Calculated properties

We ran rev-vdW-DF2//r2SCAN+rVV10 on the reaction [C6H5O3P]H* + MoCl5 → [C6H5O3P]MoCl4* + HCl at a full inhibitor layer of phenylphosphonic acid (bound by PhPO3H2 + OH* → PC6H6O3* + H2O; 3.4 per nm²), less one molecule per cell, on amorphous SiO2 with 4.1 OH per nm² (1.45 nm² cell) (remark: not checked against measurements; a chelated product may be lower; one patch of a glass that a learned potential made; the slab has a lower form) and found that its reaction energy including product desorption, relative to the separated reactants is 0.46 eV.

We ran rev-vdW-DF2 on splitting of chemisorbed CH$_{2}$ into adsorbed CH and a hydrogen adatom on Al-terminated Al$_{3}$Ti(110) (remark: not checked against measurements) and found that its ΔE$_{rxn}$ (species adsorbed separately) is 0.23 eV.

When the reaction [C5H14NSi]* + TaCl5 → Cl* + [C5H14NSi]TaCl4* at a full inhibitor layer of (dimethylamino)trimethylsilane (bound by SiMe3(NMe2) → SiC5H14N* + ½ H2; 2.0 per nm²) on bare Mo(110) (1.54 nm² cell) is calculated with rev-vdW-DF2//r2SCAN+rVV10 (remark: not checked against measurements), the reaction energy to the adsorbed products, relative to the separated reactants is -2.64 eV.

We ran optB88-vdW//r2SCAN+rVV10 on the reaction MoO2Cl2 → MoO2Cl2* (between the inhibitors) at a full inhibitor layer of acetylacetone (enol) (bound by Hacac → C5H7O2* + ½ H2; 3.4 per nm²), less one molecule per cell, on clean TiN(100) (1.78 nm² supercell) (remark: not checked against measurements) and found that its reaction energy to the adsorbed products, relative to the separated reactants is -3.86 eV.

We ran rev-vdW-DF2 on the reaction SiH$_{3}$OH* → SiH$_{3}$* + OH* on Ru/Si-terminated CsCl-type RuSi(110) (remark: not checked against measurements) and found that its ΔE$_{rxn}$ (species adsorbed separately) is 0.66 eV.

We ran optB88-vdW//rev-vdW-DF2 on the reaction Mo(CO)* → Mo* + CO* on Si-terminated tetragonal MoSi2(112) (remark: this method puts whole depositions too far uphill) and found that its ΔE$_{rxn}$ (species adsorbed separately) is 1.21 eV.

When the reaction Mo(NtBu)2(NMe2)2 → Mo(NtBu)2(NMe2)* + NMe2* (Mo(NtBu)2(NMe2)2 = bis(tert-butylimido)bis(dimethylamido)molybdenum) at a full inhibitor layer of butanethiol (bound by BuSH → C4H9* + S* + ½ H2; 2.7 per nm²) on W (110), bare (1.48 nm² supercell) is calculated with r2SCAN+rVV10 (remark: not checked against measurements; the inhibitors move aside, over an unknown barrier), the reaction energy to the adsorbed products, relative to the separated reactants is 0.05 eV.

When *CO$_{2}$ → *CO + *O on the Al/Co-terminated CoAl(110) facet is calculated with rev-vdW-DF2 (remark: not checked against measurements), the ΔE$_{rxn}$ (species adsorbed separately) is -1.40 eV.

We ran RPBE//rev-vdW-DF2 on the reaction HCOOH* → HCOO* + H* on Rh(111) precovered with 9.9 CO per nm² (1.01 nm² cell) (remark: not checked against measurements) and found that its ΔE$_{rxn}$ (species adsorbed separately) is 0.64 eV.

We ran optB88-vdW//rev-vdW-DF2 on the reaction between the adsorbates Al(CH$_{3}$CH(CH$_{2}$)CH$_{3}$) and H that leaves one Al adatom and surface-bound CH$_{3}$CH(CH$_{3}$)CH$_{3}$ on Al$_{3}$Sc(111) terminated by aluminum and scandium (remark: this method puts whole depositions too far uphill) and found that its ΔE$_{rxn}$ (species adsorbed separately) is 0.12 eV.

We ran r2SCAN+rVV10//rev-vdW-DF2 on the splitting of adsorbed Ta(NH$_{3}$)Br into adsorbed Ta(NH$_{3}$) and one bromine adatom on the nitrogen-terminated (10$\bar{1}$1) plane of epsilon-phase TaN (remark: this method puts whole depositions too far uphill) and found that its ΔE$_{rxn}$ (species adsorbed separately) is 0.09 eV.

When the reaction cyclo[C(CH(CH3)2)CHCH2C(CH3)CHCH]* → cymene* + H* on Ru(10-15) (cymene: p-cymene) is calculated with RPBE//rev-vdW-DF2 (remark: not checked against measurements), the ΔE$_{rxn}$ (species adsorbed separately) is -0.36 eV.

We ran rev-vdW-DF2//r2SCAN+rVV10 on the etch step Cl2(g) → 2 Cl (each on 3 Cu) (Cl2 breaking its Cl-Cl bond) on uncovered Cu(111) surface (0.88 nm² surface cell) (remark: not checked against measurements) and found that its E(product) − E(separated reactants) is -3.84 eV.

When the reaction Cl* + H* → HCl(g) (recombinative desorption) at the two atoms of one dimer (Si-Cl and Si-H) on otherwise clean Si(001)-2×1 with one As atom replacing the atom at the nearest equivalent top site not bonded to the site (2.36 nm² surface cell) is calculated with HSE06-D3(BJ)//r2SCAN+rVV10 (remark: not checked against measurements), the reaction energy to the separated products is 2.89 eV, the surface reaction energy excluding product desorption is 2.66 eV and the energy needed to release the adsorbed product into the gas phase is 0.24 eV.

When the reaction O-H* + Ru(EtCp)2 → O-Ru(EtCp)* + EtCpH (Ru(EtCp)2 = bis(ethylcyclopentadienyl)ruthenium) at a full inhibitor layer of acetic acid (bound by AcOH + OH* → C2H3O2* + H2O; 5.4 per nm²), less one molecule per cell, on amorphous Al2O3 with 7.2 OH per nm² (1.11 nm² cell) is calculated with ωB97M-V//r2SCAN+rVV10 (remark: not checked against measurements; one patch of a glass that a learned potential made; the reference layer relaxed to a lower form; the slab has a lower form), the reaction energy to the adsorbed products, relative to the separated reactants is 1.04 eV and the reaction energy including product desorption, relative to the separated reactants is 1.85 eV.

We ran HSE06-D3(BJ)//r2SCAN+rVV10 on the ligand transfer F* + AlCl(CH3)2 → CH3* + AlFCl(CH3), which hands CH3 to a top Sc atom (originally bonded to 5 F) on 5-coordinated surface site of ScF$_{3}$ (100) (1.62 nm² surface cell) (remark: not checked against measurements; the product has a lower form) and found that its reaction energy at infinite separation of both reactants and products is 1.29 eV and its energy of the desorbed gaseous product relative to its adsorbed state is 2.91 eV.